## pristine Pt(111), reaction Hf(NMe2)4 → C8H23HfN4* + H* (by C-H scission; Hf(NMe2)4 = tetrakis(dimethylamido)hafnium) at a full inhibitor layer of butanal (bound by butanal → C4H7O* + ½ H2; 5.4 per nm²), less one molecule per cell,, surface cell area 1.67 nm²
r2SCAN+rVV10 results
remark: the reference layer relaxed to a lower form
QTAIM charge of the reacting C atom at the transition state: 0.58 e
QTAIM charge of the reacting H atom at the transition state: -0.02 e

## a-MoO3 surface (4.1 OH nm⁻²) representing the native oxide of molybdenum, reaction Ru(tmm)(CO)3 → Ru(tmm)(CO)2* + CO (Ru(tmm)(CO)3 = tricarbonyl(trimethylenemethane)ruthenium) at a full inhibitor layer of acetic acid (bound by AcOH + OH* → C2H3O2* + H2O; 4.1 per nm²), less one molecule per cell,, cell footprint 1.46 nm², gas pressure set to 10 Pa
transition-state theory on optB88-vdW//r2SCAN+rVV10 results
remark: not checked against measurements; a structure isn't fully relaxed; from a constrained structure, not a true saddle; one patch of a glass that a learned potential made; the reference layer relaxed to a lower form; the separated products may be too high; with estimated vibrations
log10 of the net rate per site in s⁻¹ at 250 °C, ignoring competing reactions: -9.7
log10 of the net rate per site in s⁻¹ at 350 °C, ignoring competing reactions: -8.1

## non-crystalline SiO2 with 4.1 surface OH groups per square nanometer, (cyclopentadienyl)tris(dimethylamido)hafnium adsorbed on a full inhibitor layer of (dimethylamino)dimethyl(octyl)silane (bound by SiMe2(nOct)(NMe2) + H* → SiC10H23* + C2H7N; 2.8 per nm²), less one molecule per cell,, cell footprint 1.45 nm², gas pressure set to 10 Pa
transition-state theory on optB88-vdW//r2SCAN+rVV10 results
remark: not checked against measurements; a better pose may have been missed; one patch of a glass that a learned potential made; the reference layer relaxed to a lower form; the slab has a lower form; with estimated vibrations
log10 of the equilibrium site occupancy (fraction of sites) by the intact molecule at 250 °C, neglecting reactions: -4.4

## amorphous Al2O3 with 7.2 OH per nm², reaction [C8H18O3P]H* + MoCl5 → [C8H18O3P]MoCl4* + HCl at a full inhibitor layer of octylphosphonic acid (bound by OctPO3H2 → OctPO3H2*; 4.5 per nm²), 1.11 nm² cell, gas at 10 Pa
transition-state theory on r2SCAN+rVV10 results
remark: not checked against measurements; a chelated product may be lower; from a constrained structure, not a true saddle; one patch of a glass that a learned potential made; the reference layer relaxed to a lower form; the slab has a lower form; with estimated vibrations
log10 of the net rate per site in s⁻¹ at 250 °C, ignoring competing reactions: -23.1
log10 of the net rate per site in s⁻¹ at 400 °C, ignoring competing reactions: -18.5
log10 of the net rate per site in s⁻¹ at 550 °C, ignoring competing reactions: -15.5

## pristine Ru(10-10), reaction Hf(NMe2)4 → C8H23HfN4* + H* (by C-H scission; Hf(NMe2)4 = tetrakis(dimethylamido)hafnium) at a full inhibitor layer of (dimethylamino)trimethylsilane (bound by SiMe3(NMe2) → SiC5H14N* + ½ H2; 2.2 per nm²), surface cell area 0.92 nm²
rev-vdW-DF2//r2SCAN+rVV10 results
remark: not checked against measurements; crowded by its periodic images; its electronic state is in doubt; r2SCAN+rVV10's magnetism here may be an artefact
energy barrier with respect to the adsorbed state: 0.86 eV

## pristine Cu(111), reaction Ru(acac)2(CO)2 → C12H13O6Ru* + H* (by C-H scission; Ru(acac)2(CO)2 = bis(acetylacetonato)dicarbonylruthenium), cell footprint 1.48 nm², gas pressure set to 10 Pa
transition-state theory on r2SCAN+rVV10 results
remark: this method missed its lab check on sticking probabilities; assumes that the H is carried off; the adsorbed molecule has a nearly broken bond; with estimated vibrations
log10 of the net rate per site in s⁻¹ at 150 °C, ignoring competing reactions: -6.3
log10 of the net rate per site in s⁻¹ at 250 °C, ignoring competing reactions: -2.7
log10 of the net rate per site in s⁻¹ at 350 °C, ignoring competing reactions: -0.3
log10 of the net rate per site in s⁻¹ at 450 °C, ignoring competing reactions: 0.2

## TiN(111), with a full layer of O in the places of the next N, and H on one O in three, carrying the product of O-H* + MoO2Br2 → O-MoO2Br* + HBr, H2 adsorbed, 0.93 nm² cell
r2SCAN+rVV10 results
remark: the reference surface relaxed to a lower form
Δμ_z of the cell on adsorption, with z along the outward normal and positive meaning positive end outward: -0.02 e Å
change in work function upon adsorption: 0.03 eV
ΔE_ZPE of adsorption: 0.04 eV
ΔS_ads (harmonic, 250 °C, 1 bar): -58 J/(mol K)

## non-crystalline HfO2 with 6.7 surface OH groups per square nanometer, tetrakis(dimethylamido)hafnium adsorbed on a full inhibitor layer of isopropanol (bound by iPrOH + OH* → C3H7O* + H2O; 5.0 per nm²), surface cell area 1.19 nm²
transition-state theory on r2SCAN+rVV10 results
remark: not checked against measurements; one patch of a glass that a learned potential made; with estimated vibrations
log10 of the rate coefficient for molecular desorption in s⁻¹ at 150 °C: 11.6